DFT results

RPBE//rev-vdW-DF2 run on AlH3F on Al/Ru-terminated RuAl(110) (remark: the same calculation in rev-vdW-DF2 missed its lab check) finished: formation energy w.r.t. Al(s) + HF(g) + H2(g) = -3.16 eV
HSE06 run on Zn on Al's site near the interface of amorphous Al2O3 on amorphous InGaZn4O7, 5.1 Å into the amorphous Al2O3 from interface 2, at a site bonded to 5 O, Fermi level at the VBM of amorphous InGaZn4O7, against hcp Zn and fcc Al (remark: one site in one model; a hybrid's energy for a metal is a doubtful reference; not checked against measurements) finished: E^f (q = 0) = 5.86 eV, E^f (q = -1) = 6.91 eV
RPBE//rev-vdW-DF2 run on adsorbed CH2CH2OH on chd-precovered (1.9 nm⁻²) Ru(0001), 1.59 nm² cell, chd: 1,3-cyclohexadiene (remark: the same calculation in rev-vdW-DF2 missed its lab check on clean surfaces) finished: formation energy (gas-phase references: CH4, H2O, H2) = 2.96 eV
HSE06 run on Ga on Si's site near the interface of pseudomorphic Si0.75Ge0.25 on Si(001), 2.0 Å into the Si from interface 1, at a site bonded to 4 Si, Fermi level at the VBM of Si0.75Ge0.25, against α-Ga and Si (remark: one site in one model; a hybrid's energy for a metal is a doubtful reference; not checked against measurements) finished: E^f (q = -1) = 0.85 eV
rev-vdW-DF2 run on SiH2CH3 adsorbate on Si-terminated NbSi2(10-12) bearing 9.1 Cl atoms nm⁻², periodic surface cell of 1.53 square nanometres (remark: this method missed its lab check on clean surfaces; the surface itself rearranges; the layer rearranges into a higher form than its reference, and a lower one may exist; the layer has a lower arrangement that the search missed; the search may have missed a lower arrangement of the layer; may include a further rebuilding of the surface) finished: formation energy (gas-phase references: CH4, SiH4, H2) = 0.21 eV, change in adsorption energy relative to the clean surface (positive = weaker binding) = 1.06 eV
RPBE//rev-vdW-DF2 run on SiH2Cl adsorbed on Si-terminated tetragonal WSi2(112) precovered with 4.8 CH3 per nm², 1.24 nm² cell (remark: the same calculation in rev-vdW-DF2 missed its lab check on clean surfaces; the surface itself rearranges; the layer rearranges into a higher form than its reference, and a lower one may exist) finished: formation energy (gas-phase references: SiH4, HCl, H2) = 0.36 eV, change in adsorption energy relative to the clean surface (positive = weaker binding) = 1.57 eV
HSE06 run on interstitial O near the interface of SiO2 on Si0.75Ge0.25(001) strained to Si, 8.5 Å into the Si0.75Ge0.25 from interface 1, bonded to 2 Si at charge 0, Fermi level at the VBM of Si0.75Ge0.25, against O2 molecules (remark: one site in one model; not converged with the cell's size; not checked against measurements) finished: E^f (q = 0) = -2.79 eV
HSE06 run on interstitial C near the interface of SiO2 on 4H-SiC(1-100), 2.4 Å into the 4H-SiC from interface 1, bonded to 1 C + 2 Si at charge +2, bonded to 1 C + 3 Si at charge -2, Fermi level at the VBM of 4H-SiC, against graphite (remark: one site in one model; the defect moves or rebonds away from this site; not checked against measurements) finished: E^f (q = 0) = 5.88 eV
r2SCAN+rVV10//rev-vdW-DF2 run on Ti(cyclo[CCHCHCHCH])Cp adsorbed on Si/Ti-terminated C54-TiSi2(131) (axes a < b < c) (remark: the same calculation in rev-vdW-DF2 missed its lab check; an adsorbate's ring lies on the surface, and has nearly left its metal) finished: formation energy w.r.t. Ti(s) + CH4(g) + H2(g) = 8.95 eV
HISS run on interstitial H near the interface of orthorhombic HfO2(100) on amorphous SiO2, 6.4 Å into the amorphous SiO2 from interface 1, bonded to 1 O at charge +1, bonded to 1 Si at charge -1, Fermi level at the VBM of orthorhombic HfO2, against H2 molecules (remark: one site in one model; its depth differs with its charge; not checked against measurements) finished: E^f (q = -1) = 6.87 eV
r2SCAN run on In on Hf's site near the interface of amorphous HfO2 on amorphous InGa3Zn2O8, 5.7 Å into the amorphous HfO2 from interface 2, at a site bonded to 7 O, Fermi level at the VBM of amorphous InGa3Zn2O8, against tetragonal In and hcp Hf (remark: one site in one model; not checked against measurements) finished: E^f (q = 0) = 7.91 eV
optB88-vdW//rev-vdW-DF2 run on AlH(CH3) on iPr-amd-precovered Al/Ni-terminated NiAl(110) (1.2 iPr-amd/nm²), 1.64 nm² cell, iPr-amd: N,N'-diisopropylacetamidinate (remark: the same calculation in rev-vdW-DF2 missed its lab check on clean surfaces) finished: reaction energy for formation from Al(s) and CH4(g) = -0.68 eV
rev-vdW-DF2 run on SiHCl2 on Si-terminated CoSi2(111) with 1.8 preadsorbed PF3 per nm², periodic surface cell of 1.12 square nanometres (remark: this method missed its lab check on clean surfaces) finished: formation energy (gas-phase references: HCl, SiH4, H2) = -2.61 eV, change in adsorption energy relative to the clean surface (positive = weaker binding) = 0.03 eV
rev-vdW-DF2 run on Rh(100)-adsorbed Rh(CF3C(O)CC(CF3)O)(CO)2 (remark: this method missed its lab check) finished: formation energy referenced to solid Rh and gas-phase CH4, H2O, HF and H2 = 10.66 eV
rev-vdW-DF2 run on CH2CCHC on Al/Cu-terminated θ-CuAl2(101) (remark: this method missed its lab check) finished: formation energy ΔEf with respect to gaseous CH4 and H2 = 5.53 eV
r2SCAN+rVV10//rev-vdW-DF2 run on Pt(CH2)(CH3)(CO)2 adsorbed on Pt(111) (remark: the same calculation in rev-vdW-DF2 missed its lab check; a bond is so stretched that an adsorbate may be little more than its pieces; a ligand is bound by another atom than usual) finished: E_f (vs. Pt(s), CH4(g), H2O(g), H2(g)) = 3.80 eV
r2SCAN+rVV10//rev-vdW-DF2 run on CH2CN on Hf/N-terminated HfN(100) (remark: the same calculation in rev-vdW-DF2 missed its lab check) finished: formation energy (gas-phase references: CH4, NH3, H2) = 1.77 eV
HSE06 run on an O vacancy near the interface of amorphous ZrO2 on amorphous SiO2, 1.4 Å into the amorphous SiO2 from interface 2, at a site bonded to 2 Si + 1 Zr, Fermi level at the VBM of amorphous ZrO2, against O2 molecules (remark: one site in one model; not converged with the cell's size; not checked against measurements) finished: E^f (q = -1) = 10.78 eV
rev-vdW-DF2 run on BH2 on acac-precovered Ir(211) (1.6 acac/nm²), 1.82 nm² cell, acac: acetylacetonate (remark: this method missed its lab check on clean surfaces; the layer rearranges into a lower form than its reference; an adsorbed state may be short-lived; the search may have missed a lower arrangement of the layer) finished: formation energy ΔEf with respect to gaseous BH3 and H2 = -2.36 eV
HISS run on H_i defect near the interface of the h-BN/monolayer WSe2 heterostack, 0.5 Å into the monolayer WSe2 from interface 2, bonded to 1 N at charge +1, bonded to 1 B at charge -1, Fermi level at the VBM of monolayer WSe2, against H2 molecules (remark: one site in one model; not converged with the cell's size; not checked against measurements) finished: E^f (q = -1) = 3.27 eV
HISS run on interstitial N2 molecule in a-InZnO with In:Zn = 1:5, at the edge of a void, where it stays intact as N2 at net charge 0, neither N attached to a metal, electron chemical potential at the CBM, N2 gas reservoir (remark: a learned potential made the glass; not checked against measurements; without dispersion; one site in one model; includes a lasting rearrangement of the glass) finished: defect formation energy E^f[X^q] for q = 0 = 1.66 eV
RPBE//rev-vdW-DF2 run on CH2CHCH* on Al/Ir-terminated IrAl(110) precovered with 5.9 Al(CH3)/nm², periodic surface cell of 1.02 square nanometres (remark: the same calculation in rev-vdW-DF2 missed its lab check on clean surfaces) finished: formation energy ΔEf with respect to gaseous CH4 and H2 = 5.40 eV, change in adsorption energy relative to the clean surface (positive = weaker binding) = 1.59 eV
r2SCAN+rVV10 run on an O vacancy near the interface of amorphous Al2O3 on monolayer WSe2, 5.8 Å into the amorphous Al2O3 from interface 1, at a site bonded to 4 Al, Fermi level at the VBM of monolayer WSe2, against O2 molecules (remark: one site in one model; an unsure charge correction; a lower structure may be missing; not checked against measurements) finished: E^f (q = +2) = 3.28 eV
r2SCAN run on interstitial germanium near the interface of a HfO2/SiO2 stack on Si0.75Ge0.25(001) strained to the Si lattice, 1.4 Å into the amorphous SiO2 from interface 4, the lower (001) face of Si0.75Ge0.25 against SiO2, bonded to 3 O at charge +2, bonded to 1 H + 1 O + 2 Si at charge 0, Fermi level at the VBM of Si0.75Ge0.25, against Ge (remark: one site in one model; its depth differs with its charge; not checked against measurements) finished: E^f (q = +1) = 2.69 eV
optB88-vdW//rev-vdW-DF2 run on atomic H adsorbed on Al/Rh-terminated RhAl(110) precovered with 15.8 Al per nm², 1.01 nm² cell (remark: the same calculation in rev-vdW-DF2 missed its lab check on clean surfaces; the surface itself rearranges) finished: formation energy relative to H2(g) = -0.22 eV, change in adsorption energy relative to the clean surface (positive = weaker binding) = 0.21 eV
HISS run on interstitial O in amorphous In-Ga-Zn-O with an In:Ga:Zn atomic ratio of 2:1:2, at a site where it rests at charge 0 as a peroxide ion, with O bonded to Ga at 1.97 Å, In at 2.24 Å, and O bonded to Zn at 1.98 Å, Zn at 2.00 Å, Zn at 2.43 Å, Fermi level at the conduction band minimum, against ½O2 (remark: a learned potential made the glass; not checked against measurements, and a related check on crystals missed; one site in one model; includes a lasting rearrangement of the glass) finished: defect formation energy E^f[X^q] for q = 0 = 0.81 eV
HISS run on interstitial Si near the interface of HfO2/SiO2 on Si(001), 0.4 Å into the amorphous SiO2 from interface 2, the first interface of SiO2 with HfO2, bonded to 3 O + 1 Si at charge +2, bonded to 3 O + 1 Si at charge 0, Fermi level at the VBM of Si, against Si (remark: one site in one model; includes a wider rearrangement of the stack; not converged with the cell's size; not checked against measurements) finished: E^f (q = +2) = -0.66 eV
HSE06 run on near-interfacial H_i defect in an a-Al2O3/a-InGa3Zn2O8 stack, d = 6.4 Å from interface 1 into a-InGa3Zn2O8, bonding: 1 O (q = +1), 2 Zn (q = -1), EF = VBM of a-InGa3Zn2O8, reference: molecular H2 (remark: one site in one model; its depth differs with its charge; not checked against measurements) finished: E^f (q = -1) = 3.65 eV
HSE06 run on V_As close to the interface of Al2O3 and As-terminated GaAs(001), 6.5 Å into the GaAs from interface 1, the upper As-terminated (001) face of GaAs against Al2O3, at a site bonded to 4 Ga, Fermi level at the VBM of GaAs, against grey As (remark: one site in one model; not checked against measurements) finished: E^f (q = +3) = 3.16 eV, E^f (q = +2) = 3.25 eV, E^f (q = +1) = 2.88 eV, E^f (q = 0) = 3.64 eV
HSE06 run on oxygen interstitial defect in a-Ga-Zn-O, Ga/Zn = 5/1, at a site where it rests at charge 0 as a peroxide ion, with O bonded to Ga at 1.90 Å, Ga at 2.23 Å, Zn at 2.36 Å, and O bonded to Ga at 1.96 Å, Ga at 2.08 Å, Fermi level at the conduction band minimum, against ½O2 (remark: a learned potential made the glass; not checked against measurements, and a related check on crystals missed; one site in one model; a lower form exists) finished: defect formation energy E^f[X^q] for q = -2 = -2.39 eV
RPBE//rev-vdW-DF2 run on SiH2Cl on Ni/Si-terminated NiSi(111) with 1.9 dmap nm⁻² preadsorbed, 1.54 nm² cell, dmap: 1-dimethylamino-2-propoxide (remark: the same calculation in rev-vdW-DF2 missed its lab check on clean surfaces; the layer has a lower arrangement that the search missed) finished: formation energy (gas-phase references: SiH4, HCl, H2) = -0.86 eV
HSE06 run on near-interfacial O_i defect in an a-Al2O3/a-SiO2 stack, a-Al2O3 at 2.0 Å from interface 1, q = +2 with 3 bonded Al, q = -2 with 4 bonded Al, Fermi level at EV of amorphous Al2O3, against gas-phase O2 molecules (remark: one site in one model; includes a wider rearrangement of the stack; the defect moves or rebonds away from this site; not converged with the cell's size; not checked against measurements) finished: E^f (q = +2) = 0.02 eV, E^f (q = +1) = -0.36 eV, E^f (q = 0) = 0.88 eV